Calculations on Ca6Ge2NF [Fm-3m] with r²SCAN (remark: has imaginary modes) yield a most imaginary phonon frequency of -60 cm-1, a highest phonon frequency of 499 cm-1 and a highest longitudinal phonon frequency at gamma of 491 cm-1.
With r²SCAN+rVV10, we obtain for Tl(IO3)3 [R-3] an isochoric specific heat at 298 K of 0.346 J/(g K).
With r²SCAN, we obtain for CaPdVO5 (calcium palladium vanadium oxide) [P-1] (at a temperature of 300 K) a lattice thermal conductivity within one 100 nm grain (a) of 2.6 W/(m K), a lattice thermal conductivity within one 100 nm grain (b) of 2.3 W/(m K) and a lattice thermal conductivity within one 100 nm grain (c) of 3.2 W/(m K).
With r²SCAN, we obtain for Mg2GeO4 [Pnma] a highest polar longitudinal frequency of 869 cm-1.